{"compound": "O-precovered Ru(0001) (0.25 ML, hcp sites, 2×2)", "system": "C atom (in CO; bonded to O, and to Ru of the surface) of reacted COS (split into CO (on Ru) and S (on Ru)), coverage 0.99 per nm²", "method": "r2SCAN+rVV10", "remark": "other products may be lower", "C-O bond distance [Å]": 1.15, "bond length between adsorbate C and surface Ru [Å]": 1.89, "height h above the top non-H atom of the adsorbate-free slab [Å]": 0.8}
{"compound": "Ir(111)-(2×2) with 0.25 ML of O in fcc sites", "system": "C atom (bonded to O and 2 C) of intact adsorbed hexafluoroacetylacetone (enol), coverage 0.98 per nm²", "method": "r2SCAN+rVV10", "remark": "a bond of the surface opens", "C-O bond distance [Å]": 1.24, "minimum C–C bond length [Å]": 1.47, "largest bond length d(C–C) [Å]": 1.55, "height h above the top non-H atom of the adsorbate-free slab [Å]": 1.4}
{"compound": "dehydrated amorphous SiO₂ with strained, exposed Si sites and 1.4 free OH/nm²", "system": "C atom (in C7H5CoO2; bonded to O and Co, and to O of the surface) of reacted CoCp(CO)2 (inserted into a surface Si-O bond), coverage 0.69 per nm²", "method": "r2SCAN+rVV10", "remark": "one small patch, and a learned potential made the glass; the surface is metastable, as it has a lower form; other products may be lower", "C-O bond distance [Å]": 1.21, "C-Co bond distance [Å]": 1.89, "bond length between adsorbate C and surface O [Å]": 1.37, "height h above the top non-H atom of the adsorbate-free slab [Å]": -0.7}
{"compound": "bare (010) surface of NiSi (space group Pnma, b < a and b < c)", "system": "C atom (bonded to O and Mo, and to Si and Ni of the surface) of intact adsorbed Mo(CO)6, coverage 0.89 per nm²", "method": "r2SCAN+rVV10", "remark": "the thin slab distorts; the surface is metastable, as it has a lower form; at best metastable, as a reacted form is lower; a bond of the surface opens", "C-O bond distance [Å]": 1.36, "C-Mo bond distance [Å]": 2.28, "bond length between adsorbate C and surface Si [Å]": 1.83, "bond length between adsorbate C and surface Ni [Å]": 2.02, "height h above the top non-H atom of the adsorbate-free slab [Å]": 1.3}
{"compound": "a-Al₂O₃ (7.2 OH/nm²)", "system": "C atom (bonded to O and 2 C) of intact adsorbed acetone, coverage 0.90 per nm²", "method": "r2SCAN+rVV10", "remark": "one small patch, and a learned potential made the glass; the surface is metastable, as it has a lower form", "C-O bond distance [Å]": 1.24, "minimum C–C bond length [Å]": 1.48, "largest bond length d(C–C) [Å]": 1.49, "height h above the top non-H atom of the adsorbate-free slab [Å]": 1.0}
{"compound": "a-InGaZnO₄ (6.9 OH/nm²)", "system": "C atom (in C5H8InO3; bonded to O and 2 C; one of 2 alike) of the adsorbed product of the step O-In(acac)2* + H2O → O-In(OH)(acac)* + Hacac (earlier: In(acac)3 binds at O-H and loses acac as Hacac), coverage 0.86 per nm²", "method": "r2SCAN+rVV10", "remark": "one small patch, and a learned potential made the glass; the surface is metastable, as it has a lower form; the product may have lower forms", "C-O bond distance [Å]": 1.29, "minimum C–C bond length [Å]": 1.39, "largest bond length d(C–C) [Å]": 1.50, "height h above the top non-H atom of the adsorbate-free slab [Å]": 0.4}
{"compound": "clean (110)-oriented RuAl surface", "system": "C atom (bonded to O and Ru, and to 2 Ru and Al of the surface; one of 3 alike) of intact adsorbed tricarbonyl(2,3-dimethylbutadiene)ruthenium, coverage 1.00 per nm²", "method": "r2SCAN+rVV10", "remark": "at best metastable, as a reacted form is lower", "C-O bond distance [Å]": 1.24, "C-Ru bond distance [Å]": 2.05, "shortest C(adsorbate)–Ru(surface) bond length [Å]": 2.16, "largest C(adsorbate)–Ru(surface) bond distance [Å]": 2.21, "bond length between adsorbate C and surface Al [Å]": 2.23, "height h above the top non-H atom of the adsorbate-free slab [Å]": 1.6}